Computed values

Nb2Ni [I4/mcm], (112) surface, no spin | DFT (r2SCAN) | surface energy γ 2.60 J m-2